DFT results

wurtzite ZnO (space group P63mc), +1% uniaxial strain along [1-100]
functional: r²SCAN
strain-induced change in total energy: 0.441 meV per atom
tension-positive uniaxial stress: 1.208 GPa

NbCoNiAl (space group No. 216)
functional: r²SCAN
magnetization M: 0.41 μB per atom

NaHgSbTe$_4$ (space group No. 82)
functional: LDA
volume per atom: 34.1 A^3/atom

LaY2NO2 (space group P-3m1)
functional: BEEF-vdW
volume per atom: 15.4 A^3/atom

InGa$_3$N$_2$As$_2$ (space group No. 156)
functional: HSE06
formation energy per atom: 0.00 eV per atom

BaCN$_2$ (space group No. 166)
functional: GW (G0W0@r²SCAN)
calculated direct band gap: 5.736 eV

RbMgInBr$_6$ (space group No. 149), lattice fixed to that of RbCdInBr$_6$
functional: r²SCAN
static dielectric constant: 6.4

ordered PbSe$_{0.5}$Te$_{0.5}$ (space group No. 25), under uniaxial strain of +2.4% in the [010] direction
functional: PBEsol
volume per atom: 31.9 A^3/atom

Mo$_6$SnPt (space group No. 200)
functional: r²SCAN
isotropic shear modulus μ (Hill approximation): 107.9 GPa
Young's modulus (Voigt–Reuss–Hill average): 284.1 GPa
maximum zone-centre vibrational frequency of the computational cell: 247.5 cm^-1
mixing energy relative to Mo$_3$Sn and Mo$_3$Pt in the Pm$\bar{3}$n structure: -9.945 meV per atom
polycrystalline Poisson's ratio ν (Hill average): 0.316
polycrystalline longitudinal elastic wave velocity v$_l$: 5.899 km/s

MgHg$_3$SeTe$_3$ (space group No. 160), (0001)-plane biaxial strain: +0.8%
functional: SOGGA
calculated band-gap energy: 0.00 eV

SnHfO3 (space group P21/m)
functional: PBEsol
static dielectric constant: 18.4

cubic TiS$_2$ (space group No. 227)
functional: HSE06
calculated band-gap energy: 0.25 eV
expt.: TiS2 (P-3m1): band gap = 0.2 eV (approximate, degenerate semiconductor)

In$_3$AlAs$_2$P$_2$ (space group No. 42)
functional: PET-OMAD-S (machine-learned potential)
isotropic shear modulus μ (Hill approximation): 28.87 GPa
Young's modulus (Voigt–Reuss–Hill average): 75.02 GPa
polycrystalline Poisson's ratio ν (Hill average): 0.299
empirically predicted hardness H$_V$: 4.360 GPa
polycrystalline longitudinal elastic wave velocity v$_l$: 4.592 km/s
S-wave velocity of the polycrystalline material: 2.458 km/s

HfSnTe₃S (space group P1̄)
functional: r²SCAN
remark: doubtful: it includes the strain energy of another functional's geometry
formation energy per atom: -0.67 eV per atom

MnRe3Ga4Si4 (space group I4mm)
functional: LDA
remark: doubtful: it includes the strain energy of another functional's geometry
formation energy per atom: -0.33 eV per atom

HfZrCN (space group No. 187)
functional: BLYP
density of states within about 0.2 eV of the Fermi energy: 0.249 states/eV per atom

Ge$_3$S$_2$Se (space group No. 71)
functional: PBEsol
formation energy per atom: -0.26 eV per atom

YAl$_3$O$_6$ (space group No. 146)
functional: r²SCAN
volume per atom: 9.6 A^3/atom

CaMgNi4 (space group F-43m)
functional: PET-OMat-S (machine-learned potential)
lowest ω$_{opt}$(Γ) (< 0 if imaginary): 142.4 cm^-1

Sr$_4$AuGa (space group No. 123)
functional: HSE06
elastic modulus C$_{33}$: 27.81 GPa
elastic modulus C$_{44}$: 8.85 GPa
polycrystalline Poisson's ratio ν (Hill average): 0.296
polycrystalline longitudinal elastic wave velocity v$_l$: 2.707 km/s
S-wave velocity of the polycrystalline material: 1.457 km/s
Debye temperature derived from elastic moduli: 144.6 K

Cs₂ZnTiTe₄ (space group I4̄2m)
functional: DD-r²SCANH
calculated band-gap energy: 2.59 eV

LaAg$_2$Al$_2$ (space group No. 139), at 6 gigapascals
functional: PBEsol+SOC
volume per atom: 19.6 A^3/atom

BaScCuTe$_3$ (space group No. 63)
functional: vdW-DF2
calculated band-gap energy: 0.32 eV

FrScTe$_2$ (space group No. 194)
functional: PBEsol
Debye temperature derived from elastic moduli: 173.8 K